Calculated properties

r2SCAN ΔSCF run on low-density non-crystalline InGaZnO4 (mass density 5.24 g/cm³), Zn atom (neighbours O at 1.88, 2.02 and 2.22 Å; H at 1.60 Å; nearest metal Zn at 2.92 Å; 1.6 Å from the defect) at interstitial H (charge -1; as H on metal; nearest metals Zn at 1.6 Å, Zn at 2.6 Å, Ga at 2.7 Å, Zn at 3.1 Å and In at 3.1 Å) (remark: not checked against measurements; a learned potential made the glass; usually not the lowest form at this charge; without the cell's charged background, about 0.2 eV higher per unit of positive charge) finished: ΔBE(Zn 2p) relative to the Zn mean in the defect-free film = -0.34 eV